Calculated properties

- AgCd$_2$AlSe$_4$ (Cm), -3% uniaxial strain along [100]: PET-OMat-S (machine-learned potential) volume per atom 27.4 Å³ per atom
- MgSn$_2$Sb$_2$ (R-3m): OFR2 volume per atom 27.6 Å³ per atom
- ScPt$_2$Cd (P4/mmm), at 10 GPa: DFT-r2SCAN volume per atom 16.4 Å³ per atom
- Hf$_3$Pt$_2$NiAl$_3$ (P-62m): optB88-vdW volume per atom 16.9 Å³ per atom